Calculated properties

[HSE06 hybrid DFT] ZnCu2Au [I-4m2, no. 119]: computed band gap E_g = 0.0 eV
[HSE06+D3(BJ)] Bi4Se4Br3Cl [Cm, no. 8]: computed band gap E_g = 1.9 eV
[GGA-PBEsol] RuTiZrN3 [P312, no. 149]: computed band gap E_g = 0.0 eV
[HSE06 hybrid DFT] CaV2O5 [Pmmn]: computed band gap E_g = 3.2 eV
[revPBE0] ZnAg2SiO4 [Pc, no. 7], ε_biax = +1.5% in the (001) plane: computed band gap E_g = 3.0 eV
[TM] In2Al2AsBi3 [P-4m2, no. 115]: computed band gap E_g = 0.0 eV
[DSH] TaS2H [R3m]: computed band gap E_g = 3.0 eV
[SCAN] AuIn3Sb4 [I-42m, no. 121], in the In3GaSb4 lattice: computed band gap E_g = 0.0 eV